Q: What does r2SCAN+rVV10 give for a perovskite SrTiO3/BaTiO3 (001) superlattice (repeating sequence of 2 then 2 cation planes, unstressed cell) (remark: not checked against measurements)?
A: The energy with respect to 0.5 SrTiO3 + 0.5 BaTiO3 in their perovskite phases is 16.6 meV per formula unit.